DFT results

Compound; Symmetry; Method; Result
SmRhGe; Pnma; r2SCAN meta-GGA; "superconducting gap with the 4f electrons treated as nonmagnetic 0.20 meV; superconducting gap spread without 4f moments 48 %; superconducting penetration depth λL (4f moments omitted) 81 nm; superconducting ξ with 4f magnetism excluded 260 nm; electronic heat capacity coefficient renormalised by electron-phonon coupling 5.3 mJ/(K² mol of formula units); total density of states at EF (spin up + spin down) 0.48 per eV per atom"
Ga3RuTm; No. 221; r2SCAN meta-GGA; "superconducting gap with the 4f electrons treated as nonmagnetic 0.016 meV; superconducting penetration depth λL (4f moments omitted) 62 nm; superconducting ξ with 4f magnetism excluded 5000 nm; electronic heat capacity coefficient renormalised by electron-phonon coupling 5.1 mJ/(K² mol of formula units); total density of states at EF (spin up + spin down) 0.32 per eV per atom; ωp 3.7 eV"
NdZn5; No. 191; r2SCAN meta-GGA; "superconducting gap with the 4f electrons treated as nonmagnetic 0.13 meV; superconducting gap spread without 4f moments 75 %; superconducting penetration depth λL (4f moments omitted) 53 nm; superconducting ξ with 4f magnetism excluded 690 nm; electronic heat capacity coefficient renormalised by electron-phonon coupling 6.8 mJ/(K² mol of formula units); total density of states at EF (spin up + spin down) 0.32 per eV per atom"
NdPdGe2; Cmcm; r2SCAN meta-GGA; "superconducting gap with the 4f electrons treated as nonmagnetic 0.18 meV; superconducting gap spread without 4f moments 38 %; superconducting penetration depth λL (4f moments omitted) 53 nm; superconducting ξ with 4f magnetism excluded 550 nm; electronic heat capacity coefficient renormalised by electron-phonon coupling 4.7 mJ/(K² mol of formula units); total density of states at EF (spin up + spin down) 0.32 per eV per atom"